Calculated properties

Pb2SSnSrTe3 (Pm, No. 6), uniaxial strain ∥ [100]: -2% / HSE06 hybrid DFT / calculated smallest direct gap 1.268 eV / hole mass (harmonic mean over directions) 0.147 m_e / energy relative to the unstrained cell 1.403 meV/atom / uniaxial stress, positive in tension -0.692 GPa